Computed values

Compound; Symmetry; Method; Average Pb-site bond length (5 nearest neighbors) [Å]
O6 Pb1 Sr2 Zr1; Pm; DFT-r2SCAN; 2.146